NaNH2 in C2/c
functional: r2SCAN+D3
density: 1.83 g/cm³
experiment: NaNH2 (Fddd): density = 1.39 g/cm³ (298 K)

NaIrS<sub>2</sub> in R-3m, rhombohedral
functional: DFT (r2SCAN)
density: 6.53 g/cm³
energy above competing phases: 16 meV/atom
cohesive energy: 4.38 eV/atom